Simulation summary

With HSE06 hybrid DFT, we obtain for HfPtNiZn [F-43m] a DOS within ~0.4 eV of EF of 0.459 states/eV per atom.
With r2SCAN meta-GGA, we obtain for the point defect Li_Pd (next to 3 Ca and 6 In) in trigonal CaPdIn [P31m, #157] (1-in-9 replacement) a DOS within ~0.4 eV of EF of 0.464 states/eV per atom.
With r2SCAN+SOC, we obtain for the point defect Si_P (next to 4 In) in monoclinic In2AlN2P [Pm, #6] (1-in-4 replacement) a DOS within ~0.4 eV of EF of 0.076 states/eV per atom.
With DFT-LDA, we obtain for a neutral Y vacancy in Y2TiNbGe2 [P-4m2] (24-atom cell) a DOS within ~0.4 eV of EF of 0.871 states/eV per atom.
With HSE06 hybrid DFT, we obtain for the point defect Ga_Al in Cr3Si-type triniobium aluminide (x_Ga = 12.5%) (remark: doubtful: the cells may differ in a second way, such as a distortion that only some of them made, so their differences needn't come from the stated change) a DOS within ~0.4 eV of EF of 0.924 states/eV per atom.
Calculations on the neutral point defect Ga_As (next to 1 Ga and 5 In) in triclinic In4Ga3As2Sb5 [P1, #1] (periodic cell with 28 atoms) with DFT (PBEsol) yield a DOS within ~0.4 eV of EF of 0.506 states/eV per atom.
With r2SCAN+SOC, we obtain for the neutral point defect V_Al (next to 10 Al, 1 Cu and 1 Mo) in triclinic MoCuAl10 [P-1, #2] (periodic cell with 36 atoms) a DOS within ~0.4 eV of EF of 0.443 states/eV per atom.
Calculations on Si substituting for Co in Co3N [P6322] (1 in 18) with r2SCAN meta-GGA yield a DOS within ~0.4 eV of EF of 0.854 states/eV per atom, a spin polarization ratio near the Fermi energy of -53.62 %, a total magnetic moment per cell of 21.67 Bohr magnetons and a largest on-site spin moment of 2.002 Bohr magnetons.
Calculations on a neutral Y vacancy (site 1 of 2) in LaY4Al5 [P4/mmm] (40-atom cell) with r2SCAN+SOC yield a DOS within ~0.4 eV of EF of 0.524 states/eV per atom.
Calculations on Co6Al7Ga [Pm] with r2SCAN meta-GGA yield a DOS within ~0.4 eV of EF of 0.661 states/eV per atom and an enthalpy of mixing ΔH_mix from the R-3m end members Co3Ga4 and Co3Al4 of -6.314 meV/atom.
Calculations on the point defect Se_O in cubic spinel CuRh2O4 (1-in-16 replacement) with DFT (PBEsol) yield a DOS within ~0.4 eV of EF of 0.827 states/eV per atom, a total magnetic moment per cell of 0.000 Bohr magnetons, a largest on-site spin moment of 0.000 Bohr magnetons and a spin polarization ratio near the Fermi energy of -3.90 %.
Calculations on the neutral point defect V_Sn in hexagonal Zr5AlSn3 [P63/mcm, #193] (periodic cell with 36 atoms) with r2SCAN meta-GGA yield a DOS within ~0.4 eV of EF of 0.699 states/eV per atom.
Calculations on hexagonal Sb2Te with DFT (PBEsol) yield a DOS within ~0.4 eV of EF of 0.161 states/eV per atom.
With HSE12s, we obtain for Ni substituting for Co (site 2 of 2) in NbWIr3Co3 [Amm2] (1 in 12) a DOS within ~0.4 eV of EF of 0.334 states/eV per atom, a spin polarization ratio near the Fermi energy of 22.88 %, a total magnetic moment per cell of 19.78 Bohr magnetons and a largest on-site spin moment of 2.306 Bohr magnetons.
With DFT (PBEsol), we obtain for MgCu2In [P63/mmc] a DOS within ~0.4 eV of EF of 0.290 states/eV per atom.
Calculations on tetragonal Sr2IrZn7 [P-4m2, #115] with vdW-DF yield a DOS within ~0.4 eV of EF of 0.451 states/eV per atom.
With BEEF-vdW, we obtain for tetragonal Fe4Sn3Ge [P4/mmm, #123] a DOS within ~0.4 eV of EF of 0.806 states/eV per atom.
Calculations on rhombohedral Ca3LaY3Te8 [R-3m, #166] with optB88-vdW yield a DOS within ~0.4 eV of EF of 0.331 states/eV per atom.
With DFT (PBEsol), we obtain for a neutral Zn vacancy (site 1 of 3) in La2Zn4InGa3 [P-4m2] (30-atom cell) a DOS within ~0.4 eV of EF of 0.360 states/eV per atom.
With r2SCAN+SOC, we obtain for a neutral Zr-on-Rh antisite (site 3 of 3) in La2ZrRh4Sb3 [P-4m2] (30-atom cell) a DOS within ~0.4 eV of EF of 0.734 states/eV per atom.
Calculations on Hf6CN [P312] with DFT (PBEsol) yield a DOS within ~0.4 eV of EF of 0.698 states/eV per atom, a Hill-averaged shear modulus GH of 79.96 GPa, a Young's modulus (Voigt–Reuss–Hill average) of 205.1 GPa, an enthalpy of mixing ΔH_mix from the P6322 end members Hf3N and Hf3C of -1.388 meV/atom, a Poisson's ratio (Voigt–Reuss–Hill average) of 0.282 and an isotropic aggregate VP of 4.476 km/s.
Calculations on orthorhombic Pt18Ge11As [Amm2, #38] with r2SCAN+SOC yield a DOS within ~0.4 eV of EF of 0.385 states/eV per atom.
With HSE06 hybrid DFT, we obtain for the neutral point defect V_Mo (site 1 of 2) in tetragonal W3Mo4 [I4/mmm, #139] (periodic cell with 35 atoms) a DOS within ~0.4 eV of EF of 0.429 states/eV per atom.
With DFT (PBEsol), we obtain for Mn12Ge5 [R32] (remark: doubtful) a DOS within ~0.4 eV of EF of 0.994 states/eV per atom, a spin polarization ratio near the Fermi energy of 2.91 % and a largest on-site spin moment of 1.894 Bohr magnetons.
With DFT (PBEsol), we obtain for the point defect Sb_Si in D03 triiron silicide (1-in-8 replacement) a DOS within ~0.4 eV of EF of 0.879 states/eV per atom, a spin polarization ratio near the Fermi energy of 14.32 %, a total magnetic moment per cell of 38.8 Bohr magnetons and a largest on-site spin moment of 2.561 Bohr magnetons.
With r2SCAN meta-GGA, we obtain for Sc substituting for Hf in CaHf2Ir2 [I4/mmm] (1 in 10) a DOS within ~0.4 eV of EF of 0.572 states/eV per atom.
With DFT-LDA, we obtain for the neutral point defect V_O in cubic Cu6BiO8 [Fm-3m, #225] (periodic cell with 30 atoms) a DOS within ~0.4 eV of EF of 0.540 states/eV per atom.
With DFT (PBEsol), we obtain for Fe substituting for Co (next to 6 Co and 8 Mn) in Mn4Co5Ga [P4/mmm] (1 in 20) a DOS within ~0.4 eV of EF of 0.825 states/eV per atom, a spin polarization ratio near the Fermi energy of 70.58 %, a total magnetic moment per cell of 63.84 Bohr magnetons and a largest on-site spin moment of 2.725 Bohr magnetons.
Calculations on cubic Co3GaC [Pm-3m, #221] with HSE06 hybrid DFT yield a DOS within ~0.4 eV of EF of 0.326 states/eV per atom.
Calculations on the point defect Co_W in beta-tungsten diphosphide (1-in-12 replacement) with r2SCAN meta-GGA yield a DOS within ~0.4 eV of EF of 0.212 states/eV per atom.
Calculations on Al substituting for Hf in AlB2-type HfB2 [P6/mmm] (25% Al) with r2SCAN meta-GGA yield a DOS within ~0.4 eV of EF of 0.109 states/eV per atom.
With r2SCAN+SOC, we obtain for rhombohedral Sn2Si6C7Ge [R3m, #160] a DOS within ~0.4 eV of EF of 0.088 states/eV per atom.